Calculated properties

1. InAsS4 (P2/m), sheet, 1 layer: PBE+D3(BJ) mean nearest-neighbour (NN) spacing 2.448 Å, separation of the outermost nuclei along the surface normal 2.918 Å, a 3.491 Å, b-axis length 6.261 Å
2. RuO2 (P42/mnm), (100) surface, 6.7 Å film: PBEsol mean nearest-neighbour (NN) spacing 1.907 Å, film thickness t from the outermost nuclear positions 6.366 Å, shortest interatomic distance 1.893 Å
3. AgAuCd2Sb2 (R3m), (11-20) surface, 7.1 Å film: PBE mean nearest-neighbour (NN) spacing 2.806 Å, film thickness t from the outermost nuclear positions 5.223 Å, shortest interatomic distance 2.718 Å
4. Ga$_3$PAsSb (Imm2, orthorhombic), (100) surface, 6.2 Å thick: PBE mean nearest-neighbour (NN) spacing 2.474 Å, film thickness t from the outermost nuclear positions 4.915 Å, shortest interatomic distance 2.386 Å